TaNbO₄ [C2/m], (100) face by r2SCAN => surface energy per unit area 1.24 J/m^2